Computed values

tetragonal AlNiNO (P4/nmm), (101) surface plane, 9.4 Å thick film
functional: HSE06
work function φ: 4.11 eV

rhombohedral strontium titanate (SrTiO$_{3}$) (R$\bar{3}$), (10$\bar{1}$1) surface plane, 17.8 Å thick film
functional: r2SCAN+D3(BJ)
electron affinity (EA): 0.67 eV
expt.: SrTiO3 (Pm-3m): electron affinity = 3.9 eV

beta-cristobalite-type germanium dioxide (I$\bar{4}$2d), (110) surface plane, 7.2 Å thick film
functional: r2SCAN
E$_{vac}$ − E$_{VBM}$: 8.43 eV

orthorhombic copper zinc silicon sulfide, Cd-for-Zn substitution, 1/4 substitution
functional: r2SCAN
substitution energy E$_{sub}$: 0.37 eV

orthorhombic ScUS$_{3}$ (Cmcm), Cd-for-Sc substitution, 1/6 substitution
functional: PBEsol
DOS near E$_{F}$ (about ±0.4 eV): 1.321 states/eV per atom
spin polarization P close to the Fermi level: 82.74 %
total spin moment m$_{s}$ of the cell: 14.66 Bohr magnetons
largest atomic spin magnetic moment: 2.055 Bohr magnetons

rhombohedral Si$_{6}$C (R3m), S-for-C substitution (site 1 of 2), 1/8 substitution
functional: HSE06
remark: doubtful: it includes the strain energy of another functional's geometry
substitution energy E$_{sub}$: -2.59 eV

monoclinic ReMo$_{3}$WS$_{10}$ (Cm), nanosheet, 2-layer
functional: rVV10
DOS near E$_{F}$ (about ±0.2 eV): 0.446 states/eV per atom

monoclinic LuLaNa$_{6}$As$_{4}$ (C2/m)
functional: PBEsol
bulk modulus B$_{0}$: 41 GPa